InGaBAs3(11-20) (P3m1), film thickness 7.8 Å by PBEsol -> mean distance to the nearest neighbour 2.284 Å, distance between the film's outermost nuclei 7.111 Å, shortest distance between two atoms 2.033 Å
TaWN2(100) (Imm2), film thickness 4.4 Å by PBE -> mean distance to the nearest neighbour 2.104 Å, distance between the film's outermost nuclei 2.786 Å, shortest distance between two atoms 2.064 Å
InSn (C2/m), (010) surface, 6.8 Å film by PBEsol -> mean distance to the nearest neighbour 3.112 Å, distance between the film's outermost nuclei 4.662 Å, shortest distance between two atoms 3.058 Å
3R-LaCuO2(11-20), film thickness 3.8 Å by r2SCAN -> mean distance to the nearest neighbour 1.896 Å, distance between the film's outermost nuclei 1.744 Å, shortest distance between two atoms 1.781 Å
V2CSi (R-3m), (11-20) surface, 8.6 Å film by PBEsol -> mean distance to the nearest neighbour 2.109 Å, distance between the film's outermost nuclei 7.346 Å, shortest distance between two atoms 1.940 Å
In2GaSe3 (Cm), two-dimensional crystal, 1L by PBE+D3(BJ) -> mean distance to the nearest neighbour 2.562 Å, height between the outermost atoms 5.385 Å, lattice constant a 3.929 Å, lattice constant b 20.44 Å
wurtzite mercuric sulfide(10-10) (P63mc), film thickness 3.6 Å by r2SCAN -> mean distance to the nearest neighbour 2.473 Å, distance between the film's outermost nuclei 1.730 Å, shortest distance between two atoms 2.473 Å
chromium(III) tantalate(100) (Cmmm), film thickness 9.8 Å by PBE -> mean distance to the nearest neighbour 1.925 Å, distance between the film's outermost nuclei 8.918 Å, shortest distance between two atoms 1.835 Å